First-principles data

LC-ωPBE run on a Ge dangling bond (backed by three Ge) near the interface of SiO2 on Ge(001), 0.7 Å into the Ge from interface 1, total charge 0, reaction: Ge• + HCl → Ge-Cl + H (remark: one path at one site in one model; the released atom ends up bonded, not free; an end point may not be fully relaxed; not checked against measurements) finished: final-state energy relative to the isolated neutral dangling bond and gas-phase HCl = 0.94 eV